Calculated properties

Compound; Space group; Functional; Result; experiment
calcium oxide; -; optPBE-vdW; computed bandgap 3.71 eV; band gap = 7.0 eV (NaCl type, approximate value)
Ca4Ti3O10; I4/mmm; DFT-r2SCAN; cell volume per atom 11.9 Å³ per atom; -